ωB97X-D3(BJ) gives the protonolysis reaction HfI4 + (CH3)2NNH2 → Hf(CH3N(CH3)NH)I3 + HI in the gas phase a S(TS) − ΣS(isolated starting reactants) at 298 K and 1 bar for step 2 of 2 on the singlet path of -166.8 J/(mol K) and a ZPE(TS) − ΣZPE(separated reactants) for step 2 of 2 on the singlet path of -12.9 kJ/mol.